r²SCAN gives an In atom (neighbours O at 2.15, 2.18, 2.20, 2.23 and 2.27 Å; H at 1.96 Å; nearest metal Zn at 3.01 Å; 1.96 Å from the defect) at an O vacancy holding one H (charge +1; as H on metal; the missing O was bonded to 3 In; nearest metals In at 2.1 Å, In at 2.3 Å, In at 2.5 Å, Zn at 3.4 Å and In at 3.5 Å) in amorphous mixed oxide of indium, gallium and zinc in the atomic proportions 5:1:6 (remark: not checked against measurements; a learned potential made the glass; without the cell's charged background, about 0.2 eV higher per unit of positive charge; with the core hole its sign may differ) an initial-state chemical shift of the In 1s binding energy from its mean in the defect-free film of 0.43 eV and an In 1s BE shift (initial state only, same atom, defective minus pristine) of 0.41 eV.
r²SCAN gives an In atom (bonded to 6 O; 3.42 Å from the defect) at an O vacancy with one H 2.2 Å away (charge -1; as H on metal; the missing O was bonded to 2 Ga and 1 Zn; the metals nearest to the vacant site are Ga at 1.6 Å, Ga at 1.6 Å, Zn at 2.1 Å, Ga at 3.2 Å and Zn at 3.4 Å) in a-InGaZnO4 (cooling rate 3 K/ps) (remark: not checked against measurements; a learned potential made the glass; metals trap two of the electrons, and in HSE06 such forms are almost never as stable as charge +1; without the cell's charged background, about 0.2 eV higher per unit of positive charge; with the core hole its sign may differ) an initial-state chemical shift of the In 1s binding energy from its mean in the defect-free film of -0.17 eV and an In 1s BE shift (initial state only, same atom, defective minus pristine) of -0.01 eV.
r²SCAN predicts that an In atom (bonded to 4 O; 3.63 Å from the defect) at an O vacancy holding one H (charge -1; as H on metal; the missing O was bonded to 4 In; nearest metals In at 1.7 Å, In at 2.4 Å, In at 2.5 Å, In at 2.5 Å and Zn at 2.8 Å) in non-crystalline In-Zn oxide of metal composition In:Zn = 2:1 (remark: not checked against measurements; a learned potential made the glass; it may ionize in a larger cell; metals trap two of the electrons, and in HSE06 such forms are almost never as stable as charge +1; includes a lasting rearrangement of the glass; without the cell's charged background, about 0.2 eV higher per unit of positive charge; with the core hole its sign may differ) has an initial-state chemical shift of the In 1s binding energy from its mean in the defect-free film of 0.60 eV and an In 1s BE shift (initial state only, same atom, defective minus pristine) of 0.21 eV.
r²SCAN predicts that an In atom (with a share of the trapped electrons; neighbours O at 2.13, 2.13, 2.18 and 2.54 Å; nearest metal Ga at 2.62 Å; 1.84 Å from the defect) at an O vacancy holding one H (charge -1; as H on metal; the missing O was bonded to 1 In and 2 Ga; nearest metals Ga at 1.7 Å, In at 1.8 Å, Ga at 2.1 Å, Ga at 3.0 Å and Ga at 3.5 Å) in amorphous mixed oxide of indium, gallium and zinc in the atomic proportions 2:3:1 (remark: not checked against measurements; a learned potential made the glass; the structure isn't a minimum in HSE06; metals trap two of the electrons, and in HSE06 such forms are almost never as stable as charge +1; includes a lasting rearrangement of the glass; without the cell's charged background, about 0.2 eV higher per unit of positive charge; with the core hole its sign may differ) has an initial-state chemical shift of the In 1s binding energy from its mean in the defect-free film of 0.06 eV and an In 1s BE shift (initial state only, same atom, defective minus pristine) of 0.14 eV.
r²SCAN gives an In atom (bonded to 5 O; 2.60 Å from the defect) at two interstitial H from a split H2 (charge 0; as one H on metal and a hydroxyl; the metals nearest to either H are Zn at 1.7 Å, Zn at 1.8 Å, Zn at 2.2 Å, In at 2.6 Å and In at 2.8 Å) in amorphous mixed oxide of indium, gallium and zinc in the atomic proportions 2:1:3 (remark: not checked against measurements; a learned potential made the glass; with the core hole its sign may differ) an initial-state chemical shift of the In 1s binding energy from its mean in the defect-free film of 0.20 eV and an In 1s BE shift (initial state only, same atom, defective minus pristine) of 0.33 eV.
r²SCAN predicts that an In atom (bonded to 5 O and 1 H; to 5 O without the defect; 2.15 Å from the defect) at an O vacancy with one H 2.0 Å away (charge -1; as H on metal; the missing O was bonded to 1 In and 3 Zn; the metals nearest to the vacant site are In at 1.6 Å, Zn at 1.9 Å, Zn at 2.1 Å, Zn at 2.6 Å and Zn at 3.3 Å) in non-crystalline In-Zn oxide of metal composition In:Zn = 1:1 (remark: not checked against measurements; a learned potential made the glass; it may ionize in a larger cell; metals trap two of the electrons, and in HSE06 such forms are almost never as stable as charge +1; without the cell's charged background, about 0.2 eV higher per unit of positive charge; with the core hole its sign may differ) has an initial-state chemical shift of the In 1s binding energy from its mean in the defect-free film of 0.21 eV and an In 1s BE shift (initial state only, same atom, defective minus pristine) of -0.17 eV.
r²SCAN gives an In atom (bonded to 5 O; 2.50 Å from the defect) at an O vacancy (charge +2; the missing O was bonded to 3 In; nearest metals In at 2.5 Å, In at 2.6 Å, In at 3.0 Å, Zn at 3.2 Å and Zn at 3.4 Å) in amorphous mixed oxide of indium, gallium and zinc in the atomic proportions 3:1:2 (remark: not checked against measurements; a learned potential made the glass; without the cell's charged background, about 0.2 eV higher per unit of positive charge; with the core hole its sign may differ) an initial-state chemical shift of the In 1s binding energy from its mean in the defect-free film of 0.18 eV and an In 1s BE shift (initial state only, same atom, defective minus pristine) of 0.03 eV.
r²SCAN gives an In atom (neighbours O at 2.12, 2.14, 2.18, 2.20, 2.28 and 2.32 Å; nearest metal Zn at 3.31 Å) in amorphous mixed oxide of indium, gallium and zinc in the atomic proportions 3:1:1 (defect-free quenched configuration #5) (remark: not checked against measurements; a learned potential made the glass) an initial-state chemical shift of the In 1s binding energy from its mean in the defect-free film of -0.17 eV.
r²SCAN gives an In atom (bonded to 5 O; 2.51 Å from the defect) at an O vacancy holding two H (charge 0; as two H on metals; the missing O was bonded to 1 In, 1 Ga and 2 Zn; nearest metals Ga at 1.6 Å, Zn at 1.9 Å, In at 2.5 Å, Zn at 2.7 Å and Zn at 3.4 Å) in amorphous mixed oxide of indium, gallium and zinc in the atomic proportions 4:2:3 (remark: not checked against measurements; a learned potential made the glass; with the core hole its sign may differ) an initial-state chemical shift of the In 1s binding energy from its mean in the defect-free film of -0.12 eV and an In 1s BE shift (initial state only, same atom, defective minus pristine) of -0.20 eV.
r²SCAN gives an In atom (bonded to 6 O; 3.99 Å from the defect) at an O vacancy holding one H (charge -1; as H on metal; the missing O was bonded to 3 In; nearest metals In at 1.9 Å, In at 2.0 Å, In at 3.4 Å, In at 3.5 Å and Zn at 3.5 Å) in amorphous In-Zn oxide (In:Zn = 5:1) (remark: not checked against measurements; a learned potential made the glass; it may ionize in a larger cell; metals trap two of the electrons, and in HSE06 such forms are almost never as stable as charge +1; without the cell's charged background, about 0.2 eV higher per unit of positive charge; with the core hole its sign may differ) an initial-state chemical shift of the In 1s binding energy from its mean in the defect-free film of -0.44 eV and an In 1s BE shift (initial state only, same atom, defective minus pristine) of -0.18 eV.
r²SCAN predicts that an In atom (bonded to 6 O; to 5 O without the defect; 3.85 Å from the defect) at interstitial H (charge -1; as H on metal; nearest metals Ga at 1.6 Å, In at 2.5 Å, In at 2.8 Å, In at 3.0 Å and Ga at 3.2 Å) in non-crystalline In-Ga oxide of metal composition In:Ga = 2:1 (remark: not checked against measurements; a learned potential made the glass; usually not the lowest form at this charge; without the cell's charged background, about 0.2 eV higher per unit of positive charge; with the core hole its sign may differ) has an initial-state chemical shift of the In 1s binding energy from its mean in the defect-free film of -0.17 eV and an In 1s BE shift (initial state only, same atom, defective minus pristine) of -0.14 eV.
r²SCAN predicts that an In atom (with a share of the trapped electrons; neighbours O at 2.07, 2.22, 2.27 and 2.46 Å; nearest metal In at 2.87 Å; 2.97 Å from the defect) at interstitial H (charge -1; as a hydroxyl; nearest metals Zn at 2.5 Å, In at 2.8 Å, In at 3.0 Å, In at 3.1 Å and Zn at 3.2 Å) in amorphous mixed oxide of indium, gallium and zinc in the atomic proportions 2:1:2 (remark: not checked against measurements; a learned potential made the glass; metals trap two of the electrons, and in HSE06 such forms are almost never as stable as charge +1; without the cell's charged background, about 0.2 eV higher per unit of positive charge; with the core hole its sign may differ) has an initial-state chemical shift of the In 1s binding energy from its mean in the defect-free film of 0.20 eV and an In 1s BE shift (initial state only, same atom, defective minus pristine) of -0.20 eV.